Simulation summary

## HfO4Zr (space group Pc, no. 7), Hf-site Sb, total spin moment of 1 μB in the 0 charge state and 0 μB in the -1 charge state
HSE06 + one-dimensional multiphonon theory results
remark: one charge is never the lowest (negative U); the host also self-traps holes; other routes probably dominate; such values missed their lab check badly, and real capture can be far faster
direct NMP hole capture cross section, 300 K, charge state -1: 2.8e-22 cm²
direct NMP hole capture cross section, 150 K, charge state -1: 6.3e-23 cm²
direct NMP hole capture cross section, 450 K, charge state -1: 2.1e-21 cm²
hole capture coefficient Cp at room temperature by direct multiphonon capture, initial charge state -1: 2.1e-15 cm³/s
Ea of the hole-capture cross-section σp(T) around 300 K (initial charge state q = -1): 0.10 eV

## 4H-SiC (space group P63mc), B on C's site next to a vacancy of C, on the quasi-cubic site of C and the quasi-cubic site of C, net spin 0 μB at charge +1 and 1 μB at charge 0
DD-r2SCAN + one-dimensional multiphonon theory with HSE06 coupling results
remark: such values missed their lab check badly, and real capture can be far faster
direct NMP hole capture cross section, 300 K, charge state 0: 2.7e-21 cm²

## h-BN, H at an interstitial site, total spin moment of 0 μB in the +1 charge state and 1 μB in the 0 charge state
HSE06 + one-dimensional multiphonon theory results
remark: one charge is never the lowest (negative U); the carrier changes its orbital on the way; such values missed their lab check badly, and real capture can be far faster
direct NMP hole capture cross section, 300 K, charge state 0: 5.8e-18 cm²
direct NMP hole capture cross section, 150 K, charge state 0: 7.3e-18 cm²
direct NMP hole capture cross section, 450 K, charge state 0: 5.8e-18 cm²
hole capture coefficient Cp at room temperature by direct multiphonon capture, initial charge state 0: 4.4e-11 cm³/s
Ea of the hole-capture cross-section σp(T) around 300 K (initial charge state q = 0): 0.00 eV

## wurtzite GaN (space group P63mc, no. 186), pair made of Ga-site Fe and H at an interstitial site, total spin moment of 5 μB in the +1 charge state and 4 μB in the 0 charge state, with a metastable structure in the 0 charge state
HISS + one-dimensional multiphonon theory with HSE06 coupling results
remark: a lower electronic state was found; other routes probably dominate; depends on where the coupling is taken; such values missed their lab check badly, and real capture can be far faster
direct NMP hole capture cross section, 300 K, charge state 0: 2.9e-20 cm²

## wurtzite BeO (space group P63mc), F on O's site, net spin 1 μB at charge -2 and 0 μB at charge -3, in a metastable form at charge -2
DD-r2SCAN + one-dimensional multiphonon theory with HSE06 coupling results
remark: it has rearranged away from the named sites; one charge is never the lowest (negative U); one vibration describes it poorly; the repulsion is overstated; depends on where the coupling is taken; such values missed their lab check badly, and real capture can be far faster
direct multiphonon-emission cross section for conduction-band electron capture at room temperature, q = -2: 6.9e-20 cm²

## rutile GeO2 (space group P42/mnm), vacancy of Ge, net spin 2 μB at charge 0 and 1 μB at charge -1
DD-r2SCAN + one-dimensional multiphonon theory with HSE06 coupling results
remark: the same atoms are lower as another defect; other routes probably dominate; such values missed their lab check badly, and real capture can be far faster
direct NMP hole capture cross section, 300 K, charge state -1: 3.3e-22 cm²

## diamond cubic Si (space group Fd-3m), As on Si's site next to interstitial N, net spin 1 μB at charge +1 and 0 μB at charge 0
HSE06 + one-dimensional multiphonon theory results
remark: one charge is never the lowest (negative U); such values missed their lab check badly, and real capture can be far faster
direct NMP hole capture cross section, 300 K, charge state 0: 2.4e-15 cm²
direct NMP hole capture cross section, 150 K, charge state 0: 8.9e-16 cm²
direct NMP hole capture cross section, 450 K, charge state 0: 3.1e-15 cm²
hole capture coefficient Cp at room temperature by direct multiphonon capture, initial charge state 0: 3.7e-08 cm³/s
Ea of the hole-capture cross-section σp(T) around 300 K (initial charge state q = 0): 0.02 eV

## monoclinic O2Zr, Zr-site Cd, total spin moment of 2 μB in the +2 charge state and 1 μB in the +1 charge state
r2SCAN + one-dimensional multiphonon theory with HSE06 coupling results
remark: the same atoms are lower as another defect; one charge would lose its carrier to a band; depends on the cell's size; the host also self-traps holes; such values missed their lab check badly, and real capture can be far faster
direct NMP hole capture cross section, 300 K, charge state +1: 4.5e-21 cm²

## monoclinic HfO2, pair made of O-site C and a missing O atom, 4-fold Hf-coordinated O site (mean distance 2.20 Å) and 3-fold Hf-coordinated O site (mean distance 2.08 Å), total magnetic moment 1 μB for q = +1 and 0 μB for q = 0
r2SCAN + one-dimensional multiphonon theory with HSE06 coupling results
remark: one charge is never the lowest (negative U); the host also self-traps holes; such values missed their lab check badly, and real capture can be far faster
direct NMP hole capture cross section, 300 K, charge state 0: 1e-17 cm²

## rutile (O2Ti), Ti-site Mo, total spin moment of 0 μB in the +2 charge state and 1 μB in the +1 charge state
HISS + one-dimensional multiphonon theory with HSE06 coupling results
remark: depends on the cell's size; the host also self-traps holes; other routes probably dominate; depends on where the coupling is taken; such values missed their lab check badly, and real capture can be far faster
direct NMP hole capture cross section, 300 K, charge state +1: 7.9e-22 cm²

## corundum (Al2O3), pair made of Al-site La and a missing O atom, total spin moment of 0 μB in the +2 charge state and 1 μB in the +1 charge state, with a metastable structure in the +2 charge state
HSE06 + one-dimensional multiphonon theory results
remark: other routes probably dominate; such values missed their lab check badly, and real capture can be far faster
direct multiphonon-emission cross section for conduction-band electron capture at room temperature, q = +2: 9.5e-24 cm²
direct multiphonon-emission cross section for conduction-band electron capture at 150 K, q = +2: 1.7e-24 cm²
direct multiphonon-emission cross section for conduction-band electron capture at 450 K, q = +2: 1.1e-22 cm²
nonradiative electron capture coefficient at room temperature, direct multiphonon emission, for a center initially in charge state +2: 1.8e-16 cm³/s
local Arrhenius activation energy of the electron-capture cross-section σn at about 300 K, trap charge +2 before capture: 0.12 eV

## GaInO4Zn (space group P2/m, no. 10), pair made of O-site N and Ga-site Sn, ordered cation arrangement, at the O site with 2 Ga and 2 Zn nearest neighbours, mean distance 2.03 Å, net magnetization 1 μB in charge state +1 and 0 μB in charge state 0, metastable structure in charge state 0
HISS + one-dimensional multiphonon theory with HSE06 coupling results
remark: depends on where the coupling is taken; such values missed their lab check badly, and real capture can be far faster
direct NMP hole capture cross section, 300 K, charge state 0: 1.8e-16 cm²

## cubic diamond (C), pair made of substitutional Be and H at an interstitial site, total spin moment of 1 μB in the 0 charge state and 0 μB in the -1 charge state
r2SCAN + one-dimensional multiphonon theory with HSE06 coupling results
remark: the carrier changes its orbital on the way; from an extrapolated curve; other routes probably dominate; near or past the s-wave limit, so it only shows fast capture; such values missed their lab check badly, and real capture can be far faster
direct NMP hole capture cross section, 300 K, charge state -1: 6e-14 cm²

## beta-Ga2O3 (space group C2/m, no. 12), O-site Se, oxygen site having 3 gallium neighbours, mean distance 1.91 Å, excess of spin-up over spin-down worth 1 μB at charge +3 and 0 μB at charge +2
DD-r2SCAN + one-dimensional multiphonon theory with HSE06 coupling results
remark: one charge is never the lowest (negative U); the host also self-traps holes; the repulsion is overstated; such values missed their lab check badly, and real capture can be far faster
direct NMP hole capture cross section, 300 K, charge state +2: 1e-23 cm²

## α-quartz SiO2 (space group P3221), Ge on Si's site next to a vacancy of O, net spin 1 μB at charge +1 and 0 μB at charge 0, in a metastable form at charge 0
r2SCAN + one-dimensional multiphonon theory with HSE06 coupling results
remark: one charge is never the lowest (negative U); such values missed their lab check badly, and real capture can be far faster
direct NMP hole capture cross section, 300 K, charge state 0: 3.2e-17 cm²

## beta-Si3N4 (space group P63/m), B on Si's site next to Si on N's site, on the N site with 3 Si neighbours at a mean 1.74 Å, net spin 1 μB at charge -1 and 0 μB at charge -2, in a metastable form at charge -1
r2SCAN + one-dimensional multiphonon theory with HSE06 coupling results
remark: one charge is never the lowest (negative U); the same atoms are lower as another defect; such values missed their lab check badly, and real capture can be far faster
direct multiphonon-emission cross section for conduction-band electron capture at room temperature, q = -1: 2.2e-21 cm²

## wurtzite AlN (space group P63mc, no. 186), Al self-interstitial, total spin moment of 0 μB in the +1 charge state and 1 μB in the 0 charge state
r2SCAN + one-dimensional multiphonon theory with HSE06 coupling results
remark: other routes probably dominate; such values missed their lab check badly, and real capture can be far faster
direct multiphonon-emission cross section for conduction-band electron capture at room temperature, q = +1: 2.2e-16 cm²

## rutile SnO2 (space group P42/mnm), Ir on Sn's site, net spin 1 μB at charge +2 and 2 μB at charge +1
HSE06 + one-dimensional multiphonon theory results
remark: depends on where the coupling is taken; such values missed their lab check badly, and real capture can be far faster
direct NMP hole capture cross section, 300 K, charge state +1: 1.3e-20 cm²
direct NMP hole capture cross section, 150 K, charge state +1: 1e-21 cm²
direct NMP hole capture cross section, 450 K, charge state +1: 4.5e-20 cm²
hole capture coefficient Cp at room temperature by direct multiphonon capture, initial charge state +1: 1.3e-13 cm³/s
Ea of the hole-capture cross-section σp(T) around 300 K (initial charge state q = +1): 0.09 eV

## zinc-blende AsGa (space group F-43m, no. 216), pair made of As-site Se and a missing As atom, total spin moment of 1 μB in the -1 charge state and 0 μB in the -2 charge state, with a metastable structure in the -1 charge state
r2SCAN + one-dimensional multiphonon theory with HSE06 coupling results
remark: one charge is never the lowest (negative U); the same atoms are lower as another defect; it has rearranged away from the named sites; from an extrapolated curve; other routes probably dominate; such values missed their lab check badly, and real capture can be far faster
direct NMP hole capture cross section, 300 K, charge state -2: 9e-19 cm²